W (space group Im-3m), ordered alloy with Pd on 1 of 16 W sites, neutral W15Pd cell of symmetry Pm-3m by r²SCAN → mean lattice constant a (of the host's cell) 3.165 Å
Cu (space group Fm-3m), ordered alloy with Cd on 1 of 16 Cu sites, neutral Cu15Cd cell of symmetry Im-3m by PBEsol → mean lattice constant a (of the host's cell) 3.615 Å
Ru (space group P6$_3$/mmc), ordered alloy with Ca on 1 of 16 Ru sites, neutral Ru15Ca cell of symmetry P-6m2 by RPBE → mean lattice constant a (of the host's cell) 2.763 Å, mean lattice constant c (of the host's cell) 4.391 Å